Computed values

## CoAuSn8 (space group C222, no. 21)
DFT (PBEsol) results
ΔH_f: -0.1 eV atom⁻¹

## VTaC2 (space group P-6m2)
MACE-MPA-0 (machine-learned potential) results
ΔH_f: -0.5 eV atom⁻¹

## BiScO3 (space group Pm-3m)
revPBE results
remark: doubtful: it includes the strain energy of another functional's geometry
ΔH_f: -1.8 eV atom⁻¹

## GaAl6P7 (space group R3m)
DFT (PBE) results
remark: doubtful: it includes the strain energy of another functional's geometry
ΔH_f: -0.6 eV atom⁻¹

## ZrMoN2 (space group P4/mmm, no. 123)
r2SCAN meta-GGA results
ΔH_f: -1.0 eV atom⁻¹

## In4Ga2As3Sb3 (space group P3m1, no. 156)
DFT (PBEsol) results
ΔH_f: -0.1 eV atom⁻¹

## Al5InN6 (space group P31m, no. 157)
DFT (PBEsol) results
ΔH_f: -1.2 eV atom⁻¹

## CuAlMo2Se8 (space group P2, no. 3)
DFT (PBEsol) results
ΔH_f: -0.3 eV atom⁻¹

## TaCoIr (space group Imma, no. 74)
r2SCAN meta-GGA results
remark: doubtful: it includes the strain energy of another functional's geometry
ΔH_f: -0.3 eV atom⁻¹

## Pb2BrI3 (space group P3m1, no. 156)
BLYP+D3 results
ΔH_f: -1.2 eV atom⁻¹

## Au2In3Sn (space group R3m, no. 160)
rSCAN results
remark: doubtful: it includes the strain energy of another functional's geometry
ΔH_f: -0.2 eV atom⁻¹

## MoReS4 (space group Cm)
DFT (PBEsol) results
remark: doubtful: it includes the strain energy of another functional's geometry
ΔH_f: -0.7 eV atom⁻¹

## In2Ga2P3Sb (space group Amm2)
vdW-DF-cx results
ΔH_f: -0.2 eV atom⁻¹

## CuIr (space group P4/mmm, no. 123)
r2SCAN meta-GGA results
ΔH_f: 0.3 eV atom⁻¹

## HgNSe3 (space group C2/m, no. 12)
DFT-LDA results
ΔH_f: 0.4 eV atom⁻¹

## PrSm2NiO6 (space group Cmc21)
PBE+U results
ΔH_f: -3.1 eV atom⁻¹

## BaSb2 (space group P6/mmm)
r2SCAN meta-GGA results
ΔH_f: -0.8 eV atom⁻¹

## ZrSSe, sheet
PET-OMAD-S (machine-learned potential) results
ΔH_f: -1.5 eV atom⁻¹

## InGa5As5Sb (space group P3m1, no. 156)
DFT-LDA results
ΔH_f: -0.2 eV atom⁻¹

## AgW2O6 (space group Fm-3m, no. 225)
DFT (PBE) results
remark: doubtful: it includes the strain energy of another functional's geometry
ΔH_f: -1.9 eV atom⁻¹

## BaSrFeF6 (space group Aea2, no. 41)
PBE+U results
ΔH_f: -3.6 eV atom⁻¹

## SnGeSiO6 (space group P2, no. 3)
DFT (PBE) results
ΔH_f: -1.8 eV atom⁻¹

## ZnLaScO4 (space group I4mm)
DFT (PBEsol) results
ΔH_f: -2.6 eV atom⁻¹

## Sr2NbTiO6 (space group P4/mmm, no. 123)
r2SCAN meta-GGA results
remark: doubtful
ΔH_f: -3.3 eV atom⁻¹